Compound	Case	Theory	Ionisation energy [eV]
hexagonal-diamond germanium	(0001) facet, hydrogen-terminated film, 16.8 Å thick	HSE06 hybrid DFT	4.57